Calculated properties

crystal, case, functional, remark, result
aqueous-phase hydrolysis of the Si-C linkage by H₃O⁺ in the Si(OH)₃-CH₃ cluster representing a low-κ organosilicate dielectric, "no additional explicit waters, 1 M etchant, direct pathway without adduct formation", ωB97M-V/C-PCM//B3LYP-D4, this method missed its lab check; the change with temperature is unreliable; a structure keeps a stray imaginary mode; with so few waters the barrier may be far off, log10 of the per-bond transition state theory rate in s⁻¹ at 80 °C in 1 M etchant -6.0; log10 of the per-bond transition state theory rate in s⁻¹ at 160 °C in 1 M etchant -2.5
"attack of HF₂⁻, accompanied by NH₄⁺, that cleaves the Ge–Si bond of Ge(OH)₃-SiH₃ (a molecular model of SiGe) in water", associative route in 1 M pre-associated etchant with 3 extra explicit solvent waters, PBE0-D3(BJ)/SMD//B3LYP-D4, this method missed its lab check; the change with temperature is unreliable; ωB97M-V's barriers for Ge and SiGe are far above those from measured etch rates, log10 of the pseudo-first-order Eyring rate constant per bond in s⁻¹ at 80 °C and 1 mol/L preassociated etchant -11.7
Si–C bond cleavage in the low-k organosilicate cluster model Si(OSiH₃)(OH)₂–CH₃ by OH⁻ with N(CH₃)₄⁺ in aqueous solution, associative route in 1 M pre-associated etchant with 3 extra explicit solvent waters, PBE0-D3(BJ)/SMD//B3LYP-D4, "this method missed its lab check; the change with temperature is unreliable; B3LYP-D4 and ωB97M-V disagree, so the saddle may be misplaced", log10 of the pseudo-first-order Eyring rate constant per bond in s⁻¹ at 80 °C and 1 mol/L preassociated etchant -7.3
aqueous cleavage of the Sn-O bond of Sn(CH3)(OH)2-OSn(OH)2CH3 (a cluster model of a tin-oxo resist) by Cl⁻, "with 3 extra explicit water molecules and 1 M etchant, route where the new group first attaches to the metal", PBE0-D3(BJ)/SMD//B3LYP-D4, "this method missed its lab check; the metal has fewer neighbors than in many solids, so may react far more easily than its film; the metal may hold too few waters; ωB97M-V's barriers on metals are below measured ones; forms with a further bridge, which can be much lower, were left out", log10 of the per-bond transition state theory rate in s⁻¹ at 25 °C in 1 M etchant 7.8